compound & space group & case & functional & result \\
\hline
CsCeSe₂ & P6₃/mmc & - & r²SCAN+rVV10 shifted to the HSE06 gap & direct-transition absorption onset at α = 1 × 10⁴ cm⁻¹ 2.82 eV; direct-transition absorption onset at α = 10 × 10⁴ cm⁻¹ 4.69 eV; direct optical absorption coefficient α at λ = 589 nm 0.00 per μm \\
NdAuSb₂ & P4/nmm & - & r²SCAN+rVV10 & 5p orbital population per Sb atom (occupied states) 3.5; band center ε_5p − E_F of occupied Sb states -2.98 eV \\
Rb₃AgNi₂F₉ & C2/m & - & r²SCAN+U & CBM effective mass 1.60 mₑ \\
Mg₂NbMoO₆ & R3 & - & r²SCAN+U & B/G ratio 1.99; speed of longitudinal sound waves 7.76 km/s; shear-wave speed c_s 4.26 km/s; mean acoustic wave velocity 4.75 km/s; Debye temperature 633 K; minimum lattice thermal conductivity 1.8 W/mK \\
NiRh2Pd & P4/mmm & - & r²SCAN & perceptual lightness L* 89; CIELAB red-green coordinate a* -1; CIE 1976 b* coordinate 2; chroma (C*_ab) 2 \\
ZrMoSi & I4/mmm & - & r²SCAN & ω_p 4.42 eV; rms electron group velocity at E_F 5.30 ×10⁵ m/s; electrical resistivity times electron MFP 14.2 ×10⁻¹⁶ Ω m²; minimum plasma frequency 4.41 eV; maximum Drude plasma frequency 4.43 eV; resistivity × MFP along the best axis 13.9 ×10⁻¹⁶ Ω m² \\
PbCd(SeO₃)₂ & R-3 & - & r²SCAN & avg. Bader vol. (Pb) 22.8 Å³; avg. Bader vol. (Cd) 14.4 Å³; avg. Bader vol. (Se) 13.2 Å³; avg. Bader vol. (O) 15.1 Å³ \\
CaVF₄ & I4₁md & - & r²SCAN+U shifted to the HSE06 gap & refractive index extrapolated to infinite wavelength 1.48; high-frequency dielectric constant ε_∞ 2.19; refractive index at 589 nm 1.49; Δn(λ → ∞) 0.022; birefringence Δn at 589 nm 0.022; Abbe number 68 \\
CaPd₃Al & Cm & - & r²SCAN & E_f -0.73 eV per atom \\
La3Fe & Cmcm & - & r²SCAN & E_f 0.16 eV per atom \\
BaCu₂Al₃ & Cmcm & - & r²SCAN & 44 component of the elastic stiffness tensor in Voigt notation 68.6 GPa; 55 component of the elastic stiffness tensor in Voigt notation 58.2 GPa; 66 component of the elastic stiffness tensor in Voigt notation 47.2 GPa \\
ScInSnI₆ & P312 & Sn-119 Moessbauer spectrometry & r²SCAN+rVV10 & tin isomer shift referenced to SnO₂ or CaSnO₃ 3.98 mm/s; quadrupole splitting ΔE_Q of Sn -0.03 mm/s; V_zz(Sn) 0.33 ×10²¹ V/m²; EFG asymmetry (Sn) 0.00 \\
AgRhF₆ & Fm-3m & - & r²SCAN & fractional change in magnetic moment per fractional change in volume 0.13; bulk modulus 39.1 GPa \\
Ti₂Sb & I4/mmm & - & r²SCAN & cell volume per atom 18.9 Å³ per atom \\
PbNpBr₆ & R-3 & - & r²SCAN+rVV10 & magnetization M 0.38 μB per atom \\
Sc₂V₄Ga₃N₃ & C2/c & - & r²SCAN & ⟨q_Bader⟩(Sc) 1.62 e; ⟨q_Bader⟩(V) 1.19 e; ⟨q_Bader⟩(Ga) -0.87 e; ⟨q_Bader⟩(N) -1.79 e \\
Sc₂Pd₉In & P4/mmm & - & r²SCAN & E_f -0.74 eV per atom \\
Bi₄CuTe₇ & P-3m1 & - & r²SCAN+rVV10 & E_f -0.18 eV per atom \\
RbSc₂InS₄ & P-6m2 & - & HSE06 & calculated smallest direct band-gap energy E_g,dir 2.79 eV; calculated band gap including spin-orbit coupling 1.84 eV \\
AcCu2GaS4 & I222 & - & r²SCAN & distance to the convex hull 53 meV per atom; cohesive energy 4.40 eV per atom; crystallographic density D_x 5.46 g/cc; ΔE_f with SOC -1.154 eV per atom \\
Sr6Sn2N & P-3m1 & - & r²SCAN & magnetization 0.040 T \\
Ti₄SnC₂Bi & P-6m2 & - & r²SCAN & ε_1 at 633 nm 0.95; ε_2 at 633 nm 17 \\
La₆SiP₄ & Cmcm & - & r²SCAN+rVV10 & band center ε_3p − E_F of occupied P states -2.36 eV \\
Rb2CuVI6 & C2 & - & r²SCAN+U+rVV10 & 5p orbital population per I atom (occupied states) 5.5; DOS-weighted average of E − E_VBM over occupied I 5p states -2.19 eV \\
W2RhB2 & P4/mbm & - & r²SCAN & ω_p 3.60 eV; rms electron group velocity at E_F 4.15 ×10⁵ m/s; electrical resistivity times electron MFP 16.4 ×10⁻¹⁶ Ω m²; minimum plasma frequency 3.28 eV; maximum Drude plasma frequency 3.74 eV; resistivity × MFP along the best axis 15.4 ×10⁻¹⁶ Ω m² \\
Na₃PaPu₃Se₈ & R-3m & - & r²SCAN+rVV10 & electron effective mass in the ab plane 23 mₑ \\
SrCuP₂O₇ & P2₁/c & - & r²SCAN & ⟨q_Bader⟩(Sr) 1.72 e; ⟨q_Bader⟩(Cu) 1.29 e; ⟨q_Bader⟩(P) 3.87 e; ⟨q_Bader⟩(O) -1.54 e \\
BiCuW₂O₈ & P-1 & - & r²SCAN shifted to the HSE06 gap + spin-orbit coupling & 589 nm refractive index for polarization 15° off the c-axis 2.39; refractive index at 589 nm for light polarized at 11° to a 2.79; principal refractive index at 589 nm approximately along b* 3.03 \\
cubic NaTaO₃ & - & - & r²SCAN & 5d orbital population per Ta atom (occupied states) 2.3; DOS-weighted average of E − E_VBM over occupied Ta 5d states -3.91 eV; 2p orbital population per O atom (occupied states) 5.0; DOS-weighted average of E − E_VBM over occupied O 2p states -2.44 eV \\
NaBa₃MoO₆ & C2/c & - & r²SCAN+U & Mo–O nearest-neighbor distance 1.93 Å; Na–O nearest-neighbor distance 2.41 Å; Ba–O nearest-neighbor distance 2.67 Å \\
ZrCrB₄ & Cmmm & - & r²SCAN & maximum spin moment within an atomic sphere 1.30 μB \\
C₉H₁₈N₄O₆ & P1 & - & r²SCAN+rVV10 & 11 component of the elastic stiffness tensor in Voigt notation 45.0 GPa; 12 component of the elastic stiffness tensor in Voigt notation 16.5 GPa; 13 component of the elastic stiffness tensor in Voigt notation 21.3 GPa; 22 component of the elastic stiffness tensor in Voigt notation 21.8 GPa; 23 component of the elastic stiffness tensor in Voigt notation 19.2 GPa; 33 component of the elastic stiffness tensor in Voigt notation 44.3 GPa \\